First-principles data

When the band of the antisymmetric C-H stretch of CH3 bonded to Ga (2 modes per cell) at the reacting site after the step GaMe3 → GaMe2* + Me* on bare molybdenum (110) substrate (cell area 1.1 nm²) is calculated with rev-vdW-DF2 (remark: the product may have lower forms), the mean length of the bonds involved in the stretch is 1.100 Å.
We ran rev-vdW-DF2 on the band of the C-H stretch of CH bonded to two C and Ru (5 modes per cell) at the reacting site after the step RuCp2 → Ru(C5H5)* + C5H5* on p(2×2)-O on Ir(111) at a quarter monolayer in fcc hollows (cell area 1.0 nm²) (remark: the product may have lower forms) and found that its mean length of the bonds involved in the stretch is 1.089 Å.
We ran DFT (PBEsol) on the band of the Si-H stretch of SiH bonded to two Cl and Ge (one mode per cell) at the reacting site after the step SiH2Cl2(g) → SiHCl2* + H* (at the two atoms of one dimer (bare Ge and bare Ge)) on clean Ge(001)-(2×1) surface (cell area 2.6 nm²) (remark: the product may have lower forms) and found that its mean length of the bonds involved in the stretch is 1.497 Å.
We ran DFT (PBEsol) on the band of the Si-O stretch of OH bonded to Si (mixed with the motion of the slab's own bonds; the lower in wavenumber of 2 such; one mode per cell) at the reacting site before the step O-H* + O-MoOCl3* → (O)2MoOCl2* + HCl (earlier: MoOCl4 binds at O-H and loses Cl as HCl) on amorphous SiO<sub>2</sub> surface model (OH coverage = 4.1 nm⁻²) (cell area 1.5 nm²) (remark: one small patch, and a learned potential made the glass) and found that its mean length of the bonds involved in the stretch is 1.631 Å.
When the band of the Hf-O stretch of O bonded to Hf and Mo (mixed with the Mo-O stretch of O bonded to three Hf and Mo; the higher in wavenumber of 2 such; one mode per cell) at the reacting site after the step O-MoO2Cl* + H2O → O-MoO2(OH)* + HCl (earlier: MoO2Cl2 binds at O-H and loses Cl as HCl) on hydroxylated m-HfO<sub>2</sub>(-111) with 2.3 terminal and 2.3 bridging OH groups per nm² (cell area 1.3 nm²) is calculated with DFT (PBEsol) (remark: the product may have lower forms), the mean length of the bonds involved in the stretch is 2.189 Å.
When the band of the O-C stretch of CH3 bonded to O (one mode per cell) at the reacting site before the step OMe* + H* → MeOH (earlier: MeOH dissociates at a bond to H) on bare rhodium (111) substrate (cell area 1.0 nm²) is calculated with rev-vdW-DF2, the mean length of the bonds involved in the stretch is 1.434 Å.
When the band of the Hf-O stretch of O bonded to Hf and Zr (one mode per cell) at the reacting site before the step O-HfCl3* + H2O → O-HfCl2(OH)* + HCl (earlier: HfCl4 binds at O-H and loses Cl as HCl) on hydroxylated monoclinic ZrO<sub>2</sub>(-111) slab carrying 4.5 bridging OH groups per square nanometer (cell area 1.3 nm²) is calculated with r²SCAN+rVV10, the mean length of the bonds involved in the stretch is 1.894 Å and the bond-projected interatomic force constant in Cartesian coordinates is 22.6 eV/Å².
When the band of the Si-Cl stretch of Cl bonded to Si (one mode per cell) at the reacting site before the step Cl* + H* → HCl(g) (at two bonded surface atoms (Si-Cl and Ge-H)) on otherwise H-terminated Si(110) (cell area 1.3 nm²) is calculated with rev-vdW-DF2, the mean length of the bonds involved in the stretch is 2.107 Å.
We ran rev-vdW-DF2 on the band of the O-H stretch of weakly hydrogen-bonded OH bonded to Al (one mode per cell) at the reacting site after the step O-H* + HfCl4 → O-HfCl3* + HCl on hydroxylated α-Al<sub>2</sub>O<sub>3</sub>(1-102) with terminal and bridging OH densities of 4.1 and 4.1 nm⁻² (cell area 1.2 nm²) (remark: the product may have lower forms) and found that its mean length of the bonds involved in the stretch is 0.969 Å.
We ran DFT (PBEsol) on the band of the Ru-C stretch of CH bonded to two C, Pt and Ru (mixed with the skeletal bend at CH bonded to two C, Pt and Ru; 2 modes per cell) at the reacting site after the step Pt(MeCp)Me3 → C9H15Pt* + H* (Pt(MeCp)Me3 dissociates at a C-H bond of the ring's methyl) on bare ruthenium (0001) substrate (cell area 1.0 nm²) (remark: the product may have lower forms) and found that its mean length of the bonds involved in the stretch is 2.209 Å.
We ran rev-vdW-DF2 on the band of the free S-H stretch of hydrogen-bonded SH2 bonded to Zn (mixed with the S-H stretch of SH bonded to Zn; one mode per cell) on ZnS(110) (B3 structure) with a partially dissociated H<sub>2</sub>S layer (1:1 with surface Zn, one-third present as SH + H) (cell area 1.2 nm²) and found that its mean length of the bonds involved in the stretch is 1.360 Å.
When the band of the Si-N stretch of NH2 bonded to Si (mixed with the motion of the slab's own bonds; 6 modes per cell) at the reacting site after the step N-H* + MoF6 → N-MoF5* + HF on (0001) surface of β-Si<sub>3</sub>N<sub>4</sub> bearing 6.0 NH<sub>2</sub> and 6.0 NH per square nanometer (cell area 1.5 nm²) is calculated with DFT (PBEsol) (remark: other bonds also changed, which the equation doesn't show; the product may have lower forms), the mean length of the bonds involved in the stretch is 1.720 Å.
We ran DFT (PBEsol) on the band of the Ga-O stretch of OH bonded to Ga (the higher in wavenumber of 2 such; one mode per cell) at the reacting site after the step O-ZrCl3* + H2O → O-ZrCl2(OH)* + HCl (earlier: ZrCl4 binds at O-H and loses Cl as HCl) on amorphous InGaZnO<sub>4</sub> surface model (OH coverage = 6.9 nm⁻²) (cell area 1.2 nm²) (remark: one small patch, and a learned potential made the glass; other bonds also changed, which the equation doesn't show; the product may have lower forms) and found that its mean length of the bonds involved in the stretch is 1.783 Å.
When the band of the antisymmetric C-H stretch of CH3 bonded to N (mixed with the C-H stretch of CH3 bonded to Si and W; 2 modes per cell) at the reacting site after the step SiMe3(NMe2) → SiMe3* + NMe2* on bare tungsten (110) substrate (cell area 1.1 nm²) is calculated with rev-vdW-DF2 (remark: the product may have lower forms), the mean length of the bonds involved in the stretch is 1.108 Å.
We ran rev-vdW-DF2 on the band of the O-H stretch of weakly hydrogen-bonded OH bonded to two La (one mode per cell) at the reacting site before the step O-H* + HfCl4 → O-HfCl3* + HCl on hydroxylated (0001) face of La<sub>2</sub>O<sub>3</sub> in the hexagonal phase with an areal density of 10.0 OH per nm² (cell area 1.2 nm²) (remark: one of several forms of this termination) and found that its mean length of the bonds involved in the stretch is 0.972 Å.
We ran DFT (PBEsol) on the band of the C-C stretch of CH bonded to two C and Cu (mixed with the bend of CH bonded to two C and Cu; C-C stretch of CH bonded to two C; the higher in wavenumber of 2 such; one mode per cell) at the reacting site after the step RuCp2 → Ru(C5H5)* + C5H5* on bare copper (111) substrate (cell area 0.9 nm²) (remark: the product may have lower forms) and found that its mean length of the bonds involved in the stretch is 1.435 Å.